1. Zr at the Σ19 (116)[1-10] STGB in bcc Mo, solute at its minimum-energy site, area per solute 0.61 nm²: r2SCAN shortest Zr-Mo distance from the solute 2.72 Å, Bader charge of the Zr solute 1.47 e, Voronoi volume of the Zr solute 20.7 Å³